Q: What does r2SCAN+rVV10 give for the band of the C-H stretch of CH bonded to two C and Ru (5 modes per cell) at the reacting site before the step O-Ru(C5H5)* + H2O + H2O → O-Ru(OH)* + CpH + H2O (earlier: RuCp2 binds at O-H and loses Cp as CpH) on OH-terminated α-cristobalite SiO$_{2}$(101) with 4.9 single Si-OH groups per nm² (lateral cell size 1.6 nm²)?
A: The mean bond length ⟨r⟩ of the stretching bonds is 1.081 Å and the Cartesian interatomic force constant along the bond is 33.7 eV/Å².

Q: What does r2SCAN+rVV10 give for the band of the antisymmetric Si-O stretch of O bonded to C and Si (mixed with the O-C stretch of CH2 bonded to C and O; skeletal bend at Si bonded to four O; one mode per cell) at the reacting site after the step O-H* + Si(OEt)4 → O-Si(OEt)3* + EtOH on amorphous InGaZnO$_{4}$ with a surface OH density of 6.9 nm⁻² (lateral cell size 1.2 nm²) (remark: one small patch, and a learned potential made the glass; the product may have lower forms)?
A: The mean bond length ⟨r⟩ of the stretching bonds is 1.643 Å, the Cartesian interatomic force constant along the bond is 23.0 eV/Å² and the fraction of the band's vibrational character from the assigned motion is 41 %.

Task: estimate the r2SCAN+rVV10 result for the band of the symmetric Si-O stretch of O bonded to two Si (mixed with the symmetric Si-C stretch of CH3 bonded to Si; one mode per cell) at the reacting site after the step O-H* + SiMe3(NMe2) → O-SiMe3* + HNMe2 on OH/Si(111) at 1 ML coverage (one OH atop each surface Si) (lateral cell size 1.2 nm²) (remark: an idealized termination; the product may have lower forms).
Answer: mean bond length ⟨r⟩ of the stretching bonds 1.641 Å, Cartesian interatomic force constant along the bond 23.5 eV/Å² and fraction of the band's vibrational character from the assigned motion 62 %

Q: What does rev-vdW-DF2 give for the band of the symmetric Ge-H stretch of GeH3 bonded to Ge (one mode per cell) at the reacting site after the step GeH4(g) → GeH3* + H* (at the two atoms of one dimer (bare Ge and bare Ge)) on adsorbate-free Ge(001)-(2x1) (lateral cell size 2.6 nm²) (remark: the product may have lower forms)?
A: The mean bond length ⟨r⟩ of the stretching bonds is 1.544 Å.

Task: estimate the GGA-PBEsol result for the band of the symmetric Mo-O stretch of O bonded to Ir and Mo (one mode per cell) at the reacting site before the step MoO2Cl* → MoO2* + Cl* (earlier: MoO2Cl2 dissociates at its bond to Cl) on clean Ir(111) (lateral cell size 1.0 nm²).
Answer: mean bond length ⟨r⟩ of the stretching bonds 1.773 Å

Task: estimate the rev-vdW-DF2 result for the band of the Si-O stretch of O bonded to three Al and Si (mixed with the symmetric Al-O stretch of O bonded to three Al and Si; one mode per cell) at the reacting site after the step SiMe2(NMe2)2 → SiMe2(NMe2)* + NMe2* on bare (0001) surface of α-Al$_{2}$O$_{3}$ (lateral cell size 1.4 nm²) (remark: other bonds also changed, which the equation doesn't show; the product may have lower forms).
Answer: mean bond length ⟨r⟩ of the stretching bonds 1.718 Å

Task: estimate the r2SCAN+rVV10 result for the band of the O-H stretch of hydrogen-bonded OH bonded to two Hf (one mode per cell) at the reacting site after the step O-H* + O-MoO2Cl* → (O)2MoO2* + HCl (earlier: MoO2Cl2 binds at O-H and loses Cl as HCl) on hydroxylated monoclinic HfO$_{2}$(001) (bridging OH density 7.6 nm⁻²) (lateral cell size 1.1 nm²) (remark: the product may have lower forms).
Answer: mean bond length ⟨r⟩ of the stretching bonds 1.002 Å, Cartesian interatomic force constant along the bond 31.6 eV/Å² and H···O hydrogen-bond length 1.69 Å

Q: What does rev-vdW-DF2 give for the band of the N-H stretch of hydrogen-bonded NH bonded to two Si (the higher in wavenumber of 2 such; one mode per cell) at the reacting site after the step N-H* + SiCl4 → N-SiCl3* + HCl on β-Si3N4(0001) with 6.0 NH2 and 6.0 NH per nm² (1.5 nm² cell) (remark: the product may have lower forms)?
A: The mean bond length ⟨r⟩ of the stretching bonds is 1.039 Å.

Task: estimate the GGA-PBEsol result for the band of the symmetric Si-C stretch of CH3 bonded to Si (one mode per cell) at the reacting site after the step O-H* + SiMe3(NMe2) → O-SiMe3* + HNMe2 on hydroxylated monoclinic ZrO$_{2}$(001) (bridging OH density 7.5 nm⁻²) (lateral cell size 1.1 nm²) (remark: the product may have lower forms).
Answer: mean bond length ⟨r⟩ of the stretching bonds 1.872 Å

Q: What does rev-vdW-DF2 give for the band of the antisymmetric Hf-Cl stretch of Cl bonded to Hf (mixed with the skeletal bend at Ga bonded to four N; one mode per cell) at the reacting site after the step N-H* + HfCl4 → N-HfCl3* + HCl on NH$_{2}$/H-terminated GaN(10-10) (one NH$_{2}$ on each surface Ga, one H on each surface N) (lateral cell size 1.0 nm²) (remark: the product may have lower forms)?
A: The mean bond length ⟨r⟩ of the stretching bonds is 2.453 Å.

Q: What does r2SCAN+rVV10 give for the band of the Ga-Cl stretch of Cl bonded to Ga (one mode per cell) at the reacting site after the step MoO2Cl2 → MoO2Cl* + Cl* on bare GaAs(110) (1.4 nm² cell) (remark: the product may have lower forms)?
A: The mean bond length ⟨r⟩ of the stretching bonds is 2.186 Å and the Cartesian interatomic force constant along the bond is 10.6 eV/Å².

Task: estimate the r2SCAN+rVV10 result for the band of the antisymmetric N-C stretch of CH3 bonded to N (3 modes per cell) at the reacting site after the step O-H* + Hf(NMe2)4 → O-Hf(NMe2)3* + HNMe2 on Si$_{0.5}$Ge$_{0.5}$(100) in which the dimer Si carries OH and the dimer Ge carries H, alternating sides along the row (lateral cell size 1.2 nm²) (remark: one random arrangement of the alloy; the product may have lower forms).
Answer: mean bond length ⟨r⟩ of the stretching bonds 1.447 Å and Cartesian interatomic force constant along the bond 20.7 eV/Å²

Task: estimate the r2SCAN+rVV10 result for the band of the symmetric Mo-C stretch of CH3 bonded to three Mo (one mode per cell) at the reacting site after the step Pt(MeCp)Me3 → Pt(MeCp)Me2* + Me* on clean Mo(110) (lateral cell size 1.1 nm²) (remark: other bonds also changed, which the equation doesn't show; the product may have lower forms).
Answer: mean bond length ⟨r⟩ of the stretching bonds 2.377 Å and Cartesian interatomic force constant along the bond 3.2 eV/Å²

Q: What does r2SCAN+rVV10 give for the band of the symmetric Mo-O stretch of O bonded to Al and Mo (one mode per cell) at the reacting site after the step MoO2Cl2 → MoO2Cl* + Cl* on clean Al(111) (lateral cell size 1.1 nm²) (remark: the product may have lower forms)?
A: The mean bond length ⟨r⟩ of the stretching bonds is 1.850 Å and the Cartesian interatomic force constant along the bond is 20.3 eV/Å².

Q: What does rev-vdW-DF2 give for the band of the symmetric Cu-O stretch of O bonded to three Cu and Ru (2 modes per cell) at the reacting site after the step RuO4 → RuO3* + O* on clean Cu(111) (lateral cell size 0.9 nm²) (remark: the product may have lower forms)?
A: The mean bond length ⟨r⟩ of the stretching bonds is 2.052 Å.

Q: What does GGA-PBEsol give for the band of the Si-O stretch of O bonded to two Ga and Si (one mode per cell) at the reacting site after the step SiMe3(NMe2) → SiMe3* + NMe2* on pristine (010) face of beta-Ga$_{2}$O$_{3}$ (lateral cell size 1.4 nm²) (remark: the product may have lower forms)?
A: The mean bond length ⟨r⟩ of the stretching bonds is 1.709 Å.

Task: estimate the r2SCAN+rVV10 result for the band of the In-Cl stretch of Cl bonded to In (one mode per cell) at the reacting site after the step HfCl4 → HfCl3* + Cl* on bare InAs(110) (1.6 nm² cell) (remark: the product may have lower forms).
Answer: mean bond length ⟨r⟩ of the stretching bonds 2.389 Å

Task: estimate the rev-vdW-DF2 result for the band of the symmetric Mo-O stretch of O bonded to Mo and two Sn (one mode per cell) at the reacting site after the step MoO2Cl2 → MoO2Cl* + Cl* on bare rutile SnO2(110) (1.3 nm² cell) (remark: the product may have lower forms).
Answer: mean bond length ⟨r⟩ of the stretching bonds 1.950 Å